{"formula": "InGaZnO4 (amorphous, quench rate = 3 K/ps)", "case": "O atom (bonded to 1 In and 3 Zn at 1.97 to 2.17 Å), no defects, quench #7", "xc": "LAK on r²SCAN geometries", "remark": "such values missed their lab check; a learned potential made the glass", "C_Q(¹⁷O) [MHz]": -2.26}
{"formula": "quartz (SiO2)", "sg": "P3221", "case": "Ge–P defect pair (Ge(Si)–P(Si)), charge +1, atom: P with 4 O at 1.53 to 1.54 Å, part of the defect", "xc": "PBEsol ΔSCF on r²SCAN geometries", "remark": "such values missed their lab check, which had only other elements", "P 2p XPS chemical shift vs. P on the Si site (q = +1) [eV]": -0.15}